First-principles data

AuNi$_{7}$ (Fm$\bar{3}$m, cubic); PBEsol; ΔE$_{f}$: 0.08 eV per atom